First-principles data

Calculations on the electron-impact fragmentation of WO2I gas into the cation WO2⁺ and the atomic anion I⁻ with B2GP-PLYP-D3(BJ)//ωB97X-D3(BJ) (remark: not checked against measurements) yield a thermodynamic threshold energy at 0 K of 9.29 eV.

With CCSD(T)//ωB97X-D3(BJ), we obtain for dissociative ionization of gaseous HfF3(NH2) to HfF3⁺ + NH2 + 2e⁻ by electron impact (remark: not checked against measurements) a thermodynamic threshold energy at 0 K of 12.65 eV.

Calculations on the gas-phase ion-pair formation e⁻ + SiF(OMe)3 → Si(OMe)3⁺ + F⁻ + e⁻ with B2GP-PLYP-D3(BJ)//ωB97X-D3(BJ) (remark: not checked against measurements) yield a thermodynamic threshold energy at 0 K of 9.63 eV.

Calculations on the gas-phase dipolar dissociation e⁻ + In(O)H → InO⁺ (ion–neutral complex) + H⁻ + e⁻ with ωB97M-V//ωB97X-D3(BJ) (remark: not checked against measurements) yield a thermodynamic threshold energy at 0 K of 10.52 eV.

With r2SCAN-D4//ωB97X-D3(BJ), we obtain for the gas-phase dissociative electron attachment e⁻ + ZnEt(NCO) → ZnEt + NCO⁻ (remark: not checked against measurements) a thermodynamic threshold energy at 0 K of 1.05 eV.

Calculations on dissociative electron ionisation of an isolated AlHI molecule into AlI⁺, atomic hydrogen and 2 outgoing electrons with PBE0-D3(BJ)//ωB97X-D3(BJ) (remark: not checked against measurements) yield a thermodynamic threshold energy at 0 K of 10.23 eV.

Calculations on the gas-phase dissociative ionization e⁻ + SnF4(PMe3) → SnF3(PMe3) + F⁺ + 2 e⁻ with B2GP-PLYP-D3(BJ)//ωB97X-D3(BJ) (remark: not checked against measurements) yield a thermodynamic threshold energy at 0 K of 22.24 eV.

With CCSD(T)//ωB97X-D3(BJ), we obtain for the electron-impact fragmentation of RuOF4 gas into the cation RuOF3⁺ and the atomic anion F⁻ (remark: not checked against measurements; some of this molecule's thresholds have a large triples correction) a thermodynamic threshold energy at 0 K of 10.59 eV.

With PBE0-D3(BJ)//ωB97X-D3(BJ), we obtain for the electron-impact fragmentation of (CH2SiH3)2 gas into the cation SiH3CHCH2SiH3⁺ and the atomic anion H⁻ (parent molecule: 1,4-disilabutane) (remark: not checked against measurements) a thermodynamic threshold energy at 0 K of 10.33 eV.

With B2GP-PLYP-D3(BJ)//ωB97X-D3(BJ), we obtain for the gas-phase ion-pair formation e⁻ + ZnCl(hmds) → ZnCl⁻ + hmds⁺ (rearranged) + e⁻ (hmds: bis(trimethylsilyl)amido) (remark: not checked against measurements) a thermodynamic threshold energy at 0 K of 7.48 eV.

Calculations on the gas-phase dissociative ionization e⁻ + InMe2(NMe2) → InMe2⁺ + NMe2 + 2 e⁻ with ωB97M-V//ωB97X-D3(BJ) (remark: not checked against measurements) yield a thermodynamic threshold energy at 0 K of 8.51 eV.

Calculations on the CCl⁻ + F dissociation channel of electron attachment to an isolated CFCl molecule with B2GP-PLYP-D3(BJ)//ωB97X-D3(BJ) (remark: not checked against measurements) yield a thermodynamic threshold energy at 0 K of 3.66 eV.

Calculations on the YI2⁻ + I dissociation channel of electron attachment to an isolated YI3 molecule with ωB97M-V//ωB97X-D3(BJ) (remark: not checked against measurements) yield a thermodynamic threshold energy at 0 K of 1.99 eV.

With PBE0-D3(BJ)//ωB97X-D3(BJ), we obtain for the gas-phase dissociative ionization e⁻ + MoCl2I → MoCl2⁺ + I + 2 e⁻ (remark: not checked against measurements) a thermodynamic threshold energy at 0 K of 11.30 eV.

Calculations on the gas-phase dissociative ionization e⁻ + Rh(hfac)(CO)2 → Rh(hfac)(CO)⁺ + CO + 2 e⁻ (hfac: hexafluoroacetylacetonato) with PBE0-D3(BJ)//ωB97X-D3(BJ) (remark: not checked against measurements) yield a thermodynamic threshold energy at 0 K of 10.69 eV.

With r2SCAN-D4//ωB97X-D3(BJ), we obtain for the gas-phase ion-pair formation e⁻ + TiCpCl → TiCp⁺ + Cl⁻ + e⁻ (remark: not checked against measurements) a thermodynamic threshold energy at 0 K of 7.48 eV.

Calculations on the gas-phase dissociative electron attachment e⁻ + Mo(NtBu)2(OH) → Mo(NtBu)(OH) + NtBu⁻ with ωB97M-V//ωB97X-D3(BJ) (remark: not checked against measurements) yield a thermodynamic threshold energy at 0 K of 4.07 eV.

With PBE0-D3(BJ)//ωB97X-D3(BJ), we obtain for dissociative electron attachment to gas-phase BiOF yielding O⁻ and BiF (remark: not checked against measurements) a thermodynamic threshold energy at 0 K of 2.06 eV.

Calculations on the gas-phase dissociative electron attachment e⁻ + CH2FCF3 → CF3CHF + H⁻ (parent molecule: 1,1,1,2-tetrafluoroethane) with ωB97M-V//ωB97X-D3(BJ) (remark: not checked against measurements) yield a thermodynamic threshold energy at 0 K of 3.54 eV.

With B2GP-PLYP-D3(BJ)//ωB97X-D3(BJ), we obtain for the SiOCl⁻ + Br dissociation channel of electron attachment to an isolated SiOClBr molecule (remark: not checked against measurements) a thermodynamic threshold energy at 0 K of 0.48 eV.

With CCSD(T)//ωB97X-D3(BJ), we obtain for the gas-phase dissociative ionization e⁻ + AlH(iPr) → AlH⁺ + iPr + 2 e⁻ (remark: not checked against measurements) a thermodynamic threshold energy at 0 K of 9.78 eV.

With PBE0-D3(BJ)//ωB97X-D3(BJ), we obtain for the gas-phase dissociative ionization e⁻ + AsMe2(SMe) → AsMe(SMe)⁺ + CH3 + 2 e⁻ (remark: not checked against measurements) a thermodynamic threshold energy at 0 K of 9.65 eV.

With B2GP-PLYP-D3(BJ)//ωB97X-D3(BJ), we obtain for the gas-phase dissociative ionization e⁻ + Hacac → acac⁺ (rearranged) + H + 2 e⁻ (parent molecule: acetylacetone (enol), acac: the neutral radical of the acetylacetonato ligand) (remark: this method's mean absolute error is over its lab check's limit) a thermodynamic threshold energy at 0 K of 12.37 eV.

With ωB97M-V//ωB97X-D3(BJ), we obtain for the electron-attachment-induced dissociation of C4F10 gas into the C2F5⁻ anion and neutral C2F5 (parent molecule: decafluorobutane) (remark: not checked against measurements) a thermodynamic threshold energy at 0 K of 1.83 eV.

Calculations on dissociative electron ionisation of an isolated IrHCl3 molecule giving neutral IrHCl2, Cl⁺ and 2 outgoing electrons with r2SCAN-D4//ωB97X-D3(BJ) (remark: not checked against measurements) yield a thermodynamic threshold energy at 0 K of 15.59 eV.

With PBE0-D3(BJ)//ωB97X-D3(BJ), we obtain for the gas-phase dissociative ionization e⁻ + Me2CO → CH3CO + CH3⁺ + 2 e⁻ (parent molecule: acetone) a thermodynamic threshold energy at 0 K of 13.51 eV.

Calculations on dissociative electron attachment to gas-phase AsHCl2 yielding Cl⁻ and AsHCl with ωB97M-V//ωB97X-D3(BJ) (remark: not checked against measurements) yield a thermodynamic threshold energy at 0 K of -0.43 eV.

Calculations on the OH⁺ + YI2 + 2e⁻ fragmentation channel of gas-phase YI2(OH) under electron impact with B2GP-PLYP-D3(BJ)//ωB97X-D3(BJ) (remark: not checked against measurements) yield a thermodynamic threshold energy at 0 K of 18.41 eV.

Calculations on the gas-phase ion-pair formation e⁻ + Mo(NtBu)Cl → Mo(NtBu)⁺ + Cl⁻ + e⁻ with ωB97M-V//ωB97X-D3(BJ) (remark: not checked against measurements) yield a thermodynamic threshold energy at 0 K of 7.41 eV.

Calculations on the OH⁻ + SiCl(OH) fragmentation channel in DEA to gaseous SiCl(OH)2 with r2SCAN-D4//ωB97X-D3(BJ) (remark: not checked against measurements) yield a thermodynamic threshold energy at 0 K of 2.03 eV.

With r2SCAN-D4//ωB97X-D3(BJ), we obtain for the gas-phase dissociative electron attachment e⁻ + SnCl(NH2) → SnCl + NH2⁻ (remark: not checked against measurements) a thermodynamic threshold energy at 0 K of 2.61 eV.

Calculations on the gas-phase ion-pair formation e⁻ + SnH2(NMe3) → SnH2⁻ + NMe3⁺ + e⁻ with PBE0-D3(BJ)//ωB97X-D3(BJ) (remark: not checked against measurements) yield a thermodynamic threshold energy at 0 K of 7.36 eV.